crystal	space group	case	method	remark	result
elementary step Ni(CO)4* ⟶ Ni(CO)3* + CO* on NiSi2(111) (Si termination) precovered with 5.2 CH3/nm²	-	1.15 nm² of surface per periodic cell	harmonic transition-state theory on r2SCAN+rVV10//rev-vdW-DF2	the same calculation in rev-vdW-DF2 missed its lab check on clean surfaces' barriers; any barrier to entering the layer is left out; may be too fast, as any rise to the separated fragments isn't counted	log10 of the reactive sticking coefficient at 300 °C, neglecting site blocking by the layer -4.8
c-Si	-	silver at a substitutional site, charge +1, spin 1, about Cs symmetry, nucleus: Si with 4 Si at 2.35 to 2.38 Å, 6.75 Å from the atom with the most spin, mean of 2 alike	r2SCAN on HSE06 geometries	the ground state is unsure; the isotropic part lacks core polarization	²⁹Si Fermi contact term -7.33 MHz; anisotropic HF interaction constant b for ²⁹Si (defined by A∥ = a + 2b) -1.59 MHz
ferroelectric LiTaO3	R3c	Co on Ta's site	r2SCAN with HSE06 band edges	less sure for a partly filled d or f shell; the host's gap is unsure; this method missed its lab check	E(4+/3+) - E_VBM 1.00 eV; E_CBM - E(4+/3+) 4.44 eV; E(3+/+) - E_VBM 1.18 eV; E_CBM - E(3+/+) 4.25 eV
amorphous Ga-Zn oxide (Ga:Zn = 1:5)	-	Zn atom (bonded to 4 O; to 3 O without the defect; 3.90 Å from the defect) at interstitial H (charge -1; as H on metal; nearest metals Zn at 1.6 Å, Zn at 1.7 Å, Zn at 3.1 Å, Zn at 3.5 Å and Ga at 3.5 Å)	r²SCAN	not checked against measurements; a learned potential made the glass; usually not the lowest form at this charge; includes a lasting rearrangement of the glass; without the cell's charged background, about 0.2 eV higher per unit of positive charge; with the core hole its sign may differ	initial-state ΔBE(Zn 1s) vs. the Zn mean in the defect-free film -0.15 eV; Zn 1s binding energy shift without final-state effects, relative to the same atom in the absence of the defect -0.81 eV
oxidation of the Si-Si bond in the silicon cluster model Si(SiH3)3-SiH3 by aqueous H2O2/HF	-	3 additional explicit water molecules, 1 M preassociated etchant, stepwise oxidation	PBE0-D3(BJ)/SMD//B3LYP-D4	this method missed its lab check	overall free-energy barrier ΔG‡ (25 °C, largest climb from the reactants or any earlier minimum) 115.2 kJ mol⁻¹; log10 of the Eyring rate constant per bond (s⁻¹) at 25 °C and 1 M preassociated etchant -7.4
amorphous indium gallium zinc oxide with an atomic ratio of In:Ga:Zn = 3:1:1	-	O atom (bonded to 3 In and 1 Zn; 2.46 Å from the defect) at an O vacancy holding two H (charge 0; as two H on metals; the missing O was bonded to 1 In and 2 Ga; nearest metals Ga at 2.0 Å, Ga at 2.2 Å, In at 2.7 Å, In at 3.4 Å and In at 3.6 Å)	r²SCAN	not checked against measurements; a learned potential made the glass; with the core hole its sign may differ	initial-state ΔBE(O 1s) vs. the O mean in the defect-free film -0.29 eV; O 1s binding energy shift without final-state effects, relative to the same atom in the absence of the defect -0.16 eV
antiparallel CdCl2/HfSe2 heterobilayer with AbC AcB stacking (CdCl2 on top)	-	site order bottom to top, uppercase = anion, coherently strained layers	r2SCAN+rVV10	not checked against measurements	valence-band maximum (VBM) at Γ vs. vacuum above the slab -5.909 eV; proportion of the valence-band-edge state localised in layer 1 from the bottom 100 %; proportion of the valence-band-edge state localised in layer 2 from the bottom 0.00 %; CBM energy at the M point referenced to the top-surface vacuum level -4.900 eV; layer 1 contribution to the CBM (layers counted from the bottom) 100 %; layer 2 contribution to the CBM (layers counted from the bottom) 0.00 %
antiferrodistortive SrTiO3	-	vanadium replacing titanium, charge 0, spin 1/2, about C1 symmetry, nucleus: V with 6 O at 1.75 to 2.02 Å, part of the defect and with the most spin	r2SCAN on HSE06 geometries	some of the distortion may be the host's own	N↑ − N↓ in the atom's Voronoi cell 0.880 electrons
initially clean m-HfO2(-111) carrying 10.7 added HCl per nm²	-	recoil ejection of HCl from the surface, 0 K, 1.31 nm² cell, one trajectory, 0.4301 eV kick of HCl as one unit along the outward surface normal, not covalently bound, Cl 2.95 Å beneath the topmost atom	r2SCAN molecular dynamics	may be off, as the trajectory didn't conserve energy well	Ek of HCl normal to the surface (t = 34.3 fs) 0.40 eV; Ek of HCl normal to the surface (t = 70.3 fs) 0.34 eV; Ek of HCl normal to the surface (t = 107.8 fs) 0.30 eV; Ek of HCl normal to the surface (t = 149.8 fs) 0.26 eV; Ek of HCl normal to the surface (t = 194.8 fs) 0.22 eV; Ek of HCl normal to the surface (t = 241.3 fs) 0.19 eV
one Ne atom on free-standing monolayer h-BN with a 16-atom hole (four rings, fused as in pyrene) whose 10 rim atoms each carry one H	-	the relaxed defect's two sides differ, and one is called the upper	RPBE-D3(0) on r2SCAN+rVV10 geometries	r2SCAN+rVV10 missed its lab check on the few such cases measured	adsorption energy (in its physisorption well on the way in from above, negative if bound) -0.067 eV
a single Zn adatom at an A step (with a square microfacet) of Ag(111)	-	-	transition-state theory on PBEsol with r2SCAN+rVV10's prefactor	the same calculation in r2SCAN+rVV10 missed its lab check on barriers; only a scale, as the barrier is under 3 kT	intralayer hop rate per path on the terrace, 25 °C 8.3e+10 s⁻¹; intralayer hop rate per path on the terrace, 100 °C 1.5e+11 s⁻¹; intralayer hop rate per path on the terrace, 250 °C 2.9e+11 s⁻¹; intralayer hop rate per path on the terrace, 400 °C 4.2e+11 s⁻¹
MgO	Fm-3m	F on O's site next to a vacancy of Mg, charge +2, spin 3/2, about C2v symmetry, nucleus: O with 6 Mg at 2.04 to 2.14 Å, 2.95 Å from the atom with the most spin, mean of 2 alike	DD-PBE0 on HSE06 geometries	HSE06, which gave the structure, may spread the hole too far	¹⁷O hyperfine coupling (Axx + Ayy + Azz)/3 -0.70 MHz; electron–nuclear dipolar coupling constant T for ¹⁷O (A∥ = A_iso + 2T) -1.48 MHz; ¹⁷O CQ -0.65 MHz; N↑ − N↓ in the atom's Voronoi cell 0.023 electrons
hydroxylated TiO2(001) (anatase), 4.7 terminal OH nm⁻²	-	etch step *Ti + *OH + HCl(g) → *Ti-Cl + H2O(g) (HCl turning OH into H2O), simulation cell with a 1.28 nm² cross-section parallel to the surface	transition-state theory on rev-vdW-DF2//r2SCAN+rVV10	not checked against measurements; the products lie above the transition state	log10 r (r in s⁻¹ per free site) from the gas phase at 1 Torr, 25 °C 0.7; log10 r (r in s⁻¹ per free site) from the gas phase at 1 Torr, 250 °C 1.1; log10 r (r in s⁻¹ per free site) from the gas phase at 1 Torr, 600 °C 1.3; log10 of the first-order rate constant in s⁻¹ for reaction of the adsorbed reactant at 25 °C 2.9; log10 of the first-order rate constant in s⁻¹ for reaction of the adsorbed reactant at 250 °C 6.8; log10 of the first-order rate constant in s⁻¹ for reaction of the adsorbed reactant at 600 °C 8.7
the aqueous cleavage of the Si-O bond of SiF3-OZr(OH)3 (a cluster model of a silicate of Zr) by water	-	3 further explicit waters, in pure water, associative path	ωB97M-V/C-PCM//B3LYP-D4	this method missed its lab check; the metal has fewer neighbors than in many solids, so may react far more easily than its film; the metal may hold too few waters; forms with a further bridge, which can be much lower, were left out	overall free-energy barrier ΔG‡ (25 °C, largest climb from the reactants or any earlier minimum) 46.9 kJ mol⁻¹; per-bond log10 TST rate (rate in s⁻¹) in water alone at T = 25 °C 4.6
amorphous indium gallium zinc oxide with an atomic ratio of In:Ga:Zn = 2:1:3	-	O atom (bonded to 3 In and 1 Zn at 2.02 to 2.39 Å), no defects, quench #5	r²SCAN	such values missed their lab check; a learned potential made the glass	NQCC C_Q for ¹⁷O 2.94 MHz; quadrupole asymmetry parameter η 0.50
amorphous Ga-Zn mixed oxide with a molar Ga-to-Zn ratio of 5:1	-	O atom (neighbours Ga at 1.84 Å (which has 4 O), Zn at 1.87 Å (4 O), Ga at 1.91 Å (3 O); 2.93 Å from the defect) at an O vacancy holding one H (charge 0; as H on metal; the missing O was bonded to 3 Ga; nearest metals Ga at 2.0 Å, Ga at 2.0 Å, Ga at 2.1 Å, Ga at 3.2 Å and Ga at 3.4 Å)	LAK on r2SCAN geometries	a learned potential made the glass; it may ionize in a larger cell; this form is never the stable one in HSE06	s-orbital spin population in the atom's PAW sphere 0.016 electrons; p component of the local spin magnetization in the PAW sphere 0.041 electrons
gaseous GeF3	-	name: trifluorogermyl radical	binary-encounter-Bethe (BEB) theory on G0W0 levels//ωB97X-D3(BJ)	not checked against measurements	kiz (Maxwellian, Te = 2 eV) 2.7e-17 m³/s; kiz (Maxwellian, Te = 3 eV) 3.7e-16 m³/s; kiz (Maxwellian, Te = 5 eV) 3.8e-15 m³/s; kiz (Maxwellian, Te = 10 eV) 2.8e-14 m³/s
InGaZnO4 in the amorphous phase	-	Zn atom (neighbours O at 1.99, 2.00 and 2.00 Å; nearest metal Zn at 2.70 Å; 1.91 Å from the defect) with the most spin in its sphere at an O vacancy holding one H (charge 0; as H on metal; the missing O was bonded to 1 Ga and 3 Zn; nearest metals Zn at 1.7 Å, Zn at 1.9 Å, Ga at 2.1 Å, Zn at 2.2 Å and In at 3.4 Å)	r²SCAN	a learned potential made the glass; it may ionize in a larger cell; this form is never the stable one in HSE06	s-orbital spin population in the atom's PAW sphere 0.083 electrons; p component of the local spin magnetization in the PAW sphere 0.060 electrons; d-projected spin population within the atomic PAW sphere -0.006 electrons
PH3 adsorbed on Al-terminated NiAl(100)	-	-	detailed balance with unit sticking on r2SCAN+rVV10//rev-vdW-DF2	the same calculation in rev-vdW-DF2 missed its lab check on binding energies	lg(k_des/s⁻¹) at T = 200 °C 5.8; lg(k_des/s⁻¹) at T = 300 °C 7.4; lg(k_des/s⁻¹) at T = 400 °C 8.5
cleavage of the Si–O bond by H3PO4 in water for the Si(OH)F2-OSiH3 cluster model of SiO2	-	without additional explicit water molecules, etchant 1 mol L⁻¹, associative route	r2SCAN-D4/SMD//B3LYP-D4	this method missed its lab check	overall free-energy barrier ΔG‡ (25 °C, largest climb from the reactants or any earlier minimum) 51.4 kJ mol⁻¹; log₁₀(k_TST/s⁻¹) per bond (25 °C, [etchant] = 1 M) 3.8
an O vacancy near the interface of SiO2 on the polar faces of 4H-SiC (model 3)	-	0.6 Å into the amorphous SiO2 from interface 2, the C face, (000-1), of 4H-SiC against SiO2, at a site bonded to 1 C + 1 Si, Fermi level at the VBM of 4H-SiC, against O2 molecules	r²SCAN	one site in one model; not converged with the cell's size; not checked against measurements	E_f (q = 0) 2.11 eV
α-quartz SiO2	-	technetium replacing silicon, total magnetic moment 3 μB for q = -2 and 4 μB for q = -3, metastable configuration at q = -2	HISS	an unsure charge correction; this method missed its lab check	E(2-/3-) - E_VBM 7.90 eV; E_CBM - E(2-/3-) 1.08 eV
threefold-coordinated Si atom bonded to two Si and one O, close to the HfSiO4/Si(001) interface	-	0.6 Å into the Si from interface 2, the lower (001) face of Si against HfSiO4, total charge +1, reaction: Si-H → bare Si + H in a nearby bond	HISS	one path at one site in one model; the products have a lower arrangement; the same calculation in HSE06 missed its lab check	energy of the final state relative to the neutral passivated site alone and a hole at the valence-band edge of Si 1.71 eV
SH/H-terminated Ge(100)-(2×1) (one of each per dimer, all SH on the same side of the dimer row)	-	Cl atom (in Cl3Ti; bonded to Ti; accepting an H bond from S; one of 3 alike) of the adsorbed product of the step S-H* + TiCl4 → S-TiCl3* + HCl, adsorbed at an areal density of 0.78/nm²	r2SCAN on r2SCAN+rVV10 geometries	the product may have lower forms	initial-state Bader charge of Cl (no core hole) -0.56 e; initial-state Cl 2p3/2 CLS range over like atoms (max − min) 0.08 eV
gas-phase oxidative addition Ir(MeCp) + H2S → IrH(MeCp)(SH)	-	-	transition-state theory with Eckart tunneling on PBE0-D3(BJ)//ωB97X-D3(BJ)	the same calculation in ωB97M-V missed its lab check on rates; in ωB97M-V at 300 °C it's limited by collisions, so only an upper bound; needs a change of spin, so may be far slower; overstated, as the saddle lies below the reactants; may be far slower at low pressure; strong spin-orbit coupling is left out	log₁₀ k∞ at 100 °C (triplet PES, k∞ in cm³ molec⁻¹ s⁻¹) -9.4; log₁₀ k∞ at 200 °C (triplet PES, k∞ in cm³ molec⁻¹ s⁻¹) -9.3; log₁₀ k∞ at 300 °C (triplet PES, k∞ in cm³ molec⁻¹ s⁻¹) -9.3; log₁₀ k∞ at 400 °C (triplet PES, k∞ in cm³ molec⁻¹ s⁻¹) -9.3
amorphous In-Ga-Zn oxide (In:Ga:Zn = 1:3:2)	-	Ga atom (bonded to 4 O; 3.49 Å from the defect) at an O vacancy holding one H (charge -1; as H on metal; the missing O was bonded to 2 Ga and 1 Zn; nearest metals Ga at 1.5 Å, Ga at 1.7 Å, Zn at 2.3 Å, Ga at 3.2 Å and Ga at 3.3 Å)	LAK on r2SCAN geometries	such values missed their lab check; a learned potential made the glass; metals trap two of the electrons, and in HSE06 such forms are almost never as stable as charge +1	nuclear quadrupole coupling constant C_Q of ⁷¹Ga -15.9 MHz
amorphous Ga-Zn mixed oxide with a molar Ga-to-Zn ratio of 2:1	-	O atom (bonded to 1 Ga and 3 Zn; 2.39 Å from the defect) at interstitial H (charge -1; as H on metal; nearest metals Ga at 1.7 Å, Ga at 1.8 Å, Zn at 2.7 Å, Zn at 3.0 Å and Ga at 3.1 Å)	r²SCAN	not checked against measurements; a learned potential made the glass; usually not the lowest form at this charge; without the cell's charged background, about 0.2 eV higher per unit of positive charge; with the core hole its sign may differ	initial-state ΔBE(O 1s) vs. the O mean in the defect-free film -0.54 eV; O 1s binding energy shift without final-state effects, relative to the same atom in the absence of the defect -0.60 eV
amorphous indium gallium zinc oxide with an atomic ratio of In:Ga:Zn = 10:1:1	-	O atom (bonded to 2 In and 1 Ga at 1.89 to 2.19 Å), no defects, quench #5	HSE06 on r2SCAN geometries	such values missed their lab check; a learned potential made the glass	NQCC C_Q for ¹⁷O 5.27 MHz
Ir-substituting Ag at the [001] symmetric tilt Σ5 (310) grain boundary in CsCl-type IrAl	-	one segregated atom for every 0.85 nm² of boundary	PBEsol	not checked against measurements	Rice-Wang strengthening energy per solute atom (positive = strengthening, negative = embrittling), solute left at its as-cleaved site -0.84 eV
amorphous In-Ga oxide (In:Ga = 3:1)	-	Ga atom (bonded to 4 O; 2.99 Å from the defect) at an O vacancy (charge 0; the missing O was bonded to 3 In; nearest metals In at 1.6 Å, In at 2.2 Å, In at 2.6 Å, In at 2.8 Å and Ga at 3.0 Å)	r²SCAN	such values missed their lab check; a learned potential made the glass	nuclear quadrupole coupling constant C_Q of ⁷¹Ga 8.0 MHz; quadrupole asymmetry parameter η 0.35
Sb2Te3	-	recoiling Sb atom, tetradymite, 140-atom cell, T = 0 K, lattice relaxed with r2SCAN+rVV10, knock-on atom with 6 Te neighbours, direction about 3° from pointing straight away from one of them, 3° from pointing straight at a bonded neighbour, 127° to the c axis, 0.2 Å miss distance from the Te atom 3.2 Å ahead, one MD trajectory, recoil energy 22.6 eV	RPBE on r2SCAN geometries	not checked against measurements	stored energy of the relaxed damage 2.88 eV
Nb at the coincidence interface of Cu(111) with Ti-terminated TiN(111)	-	substituting on the most open Cu site, one solute atom per 0.66 nm², matched at 4:3 surface cells, rotated by 30°, TiN strained by -2.4% and -2.4%	r²SCAN	not checked against measurements; an idealized interface, with no sites tried inside the TiN	E_seg relative to a substitutional site in bulk Cu (negative if bound) -0.63 eV